First-principles data

Compound & Space group & Functional & Remark & Highest zone-center phonon [cm-1] \\
\hline
cubic TiRhAs & F-43m, #216 & PET-OMAD-S (machine-learned potential) & without LO-TO splitting & 245 \\